Computed values

formula & system & functional & remark & intrinsic-atomic-orbital (IAO) charge of P (ground state) [e] \\
\hline
model 3 of the SiO2/Si(001) interface & added P atom (bonded to 3 Si at 2.24 to 2.30 Å; 0.8 Å into the Si from the interface) at a Si dangling bond (backed by three Si, a centre of the Pb family) with P in place of the Si (charge 0; 0.8 Å into the Si from the interface) in a stack & HSE & one small model of the interface & -0.28 \\